Calculated properties

crystal  space group  case  theory  remark  smallest-magnitude principal value of the ¹⁷O hyperfine tensor [MHz]  ¹⁷O A-tensor eigenvalue of intermediate magnitude [MHz]  largest-magnitude principal value of the ¹⁷O hyperfine tensor [MHz]  core-polarisation term of the isotropic ¹⁷O HFCC [MHz]
monoclinic hafnia  P21/c, #14  Nb_{Hf}–S_{O} center, charge -1, spin 1, on the O site with 3 Hf at a mean 2.08 Å, about C1 symmetry, nucleus: O with 3 Hf at 2.12 to 2.23 Å and 1 Nb at 2.17 Å, 2.17 Å from the atom with the most spin  HSE  -  -0.03  3.48  -5.16  1.82
β-gallium(III) oxide  C2/m, #12  Li_{Ga}–V_{O} center, charge +1, spin 1/2, on the Ga site with 4 O at a mean 1.84 Å and the O site with 3 Ga at a mean 1.91 Å, about C1 symmetry, nucleus: O with 1 Li at 1.87 Å and 2 Ga at 1.89 to 2.03 Å, with the most spin  HSE  -  68.1  70.9  -308  107
hafnium orthosilicate  I41/amd, #141  Co_{Hf} defect, charge +1, spin 3, about C1 symmetry, nucleus: O with 1 Si at 1.63 Å, 1 Co at 1.97 Å and 1 Hf at 2.25 Å, 1.97 Å from the atom with the most spin  HSE  a lower, rearranged state exists; the ground state is unsure  -8.82  -12.9  -16.7  2.66
ordered Hf0.5Zr0.5O2  Pc, #7  W_{Hf}–O_{i} center, polar orthorhombic phase, Hf and Zr in alternate (001) planes, charge +1, spin 1/2, about C1 symmetry, nucleus: O with 1 W at 1.91 Å, 1 O at 1.97 Å, 1 Hf at 2.18 Å and 1 Zr at 2.46 Å, part of the defect, 1.97 Å from the atom with the most spin  HSE  this charge is never the stable one  -9.25  -11.3  -190  52.5
α-Al2O3  R-3c  Mn on Al's site, charge 0, spin 2, about C1 symmetry, nucleus: O with 3 Al at 1.87 to 2.00 Å and 1 Mn at 1.88 Å, 1.88 Å from the atom with the most spin  HSE  -  0.08  -1.16  6.25  -0.21
cubic yttria  -  Al_{Y}–Si_{Y} center, charge 0, spin 1/2, on the Y site with 6 O at a mean 2.28 Å and the Y site with 6 O at a mean 2.28 Å, about C1 symmetry, nucleus: O with 1 Si at 1.66 Å and 3 Y at 2.47 to 2.79 Å, 2.72 Å from the atom with the most spin  HSE  this charge is never the stable one  -33.2  -33.6  -39.3  0.78
periclase (magnesia)  -  F_{O}–F_{O} center, charge +1, spin 1/2, about D2h symmetry, nucleus: O with 6 Mg at 2.09 to 2.14 Å, 2.09 Å from the atom with the most spin, mean of 4 alike  HSE  this charge is never the stable one  -78.5  -78.9  -87.2  0.44
tetragonal rutile stannic oxide  -  Mn_{Sn} defect, charge +1, spin 2, about C2v symmetry, nucleus: O with 1 Mn at 1.85 Å and 2 Sn at 2.11 Å, 1.85 Å from the atom with the most spin  HSE  -  0.76  -3.56  10.1  -0.62
monoclinic ZrO2  P21/c  Cl on O's site next to Nb on Zr's site, charge 0, spin 1, on the O site with 3 Zr at a mean 2.09 Å, about C1 symmetry, nucleus: O with 1 Nb at 2.11 Å and 3 Zr at 2.14 to 2.26 Å, 2.11 Å from the atom with the most spin  HSE  -  0.21  5.15  -5.63  2.32
anatase (titania)  -  Y_{Ti}–H_{i} center, charge +1, spin 1/2, about Cs symmetry, nucleus: O with 3 Ti at 1.92 to 2.00 Å, 2.67 Å from the atom with the most spin, mean of 2 alike  HSE  a lower, rearranged state exists  -3.39  -3.50  -22.3  5.14